Q: What does PBE+D3(BJ) give for the (112̄0) surface plane of Al₂NP (space group R3m) (3.5-Å-thick slab)?
A: The electron affinity is 3.21 eV.